Formula & System & Method & Shortest C–Ir bond length between adsorbate and surface [angstrom] & Shortest O–Ir bond length between adsorbate and surface [angstrom] & d(C–H) in the adsorbate [angstrom] & d(C–O) in the adsorbate [angstrom] & d(O–H) in the adsorbate [angstrom] \\
\hline
CH2OH on Ir(111) with 1.9 hfac nm⁻² preadsorbed & 1.61 nm² cell, hfac: hexafluoroacetylacetonate & rev-vdW-DF2 & 2.09 & 2.21 & 1.09 & 1.47 & 1.00 \\